compound, functional, remark, activation barrier from the separately adsorbed reactants [eV]
reaction Mo(CH2CHCH2)Cp(CO)2* + O* → Mo(cyclo[CCHCHCHCH])(CH2CHCH2)(CO)2* + OH* on Mo(111), rev-vdW-DF2, this method missed its lab check, 0.74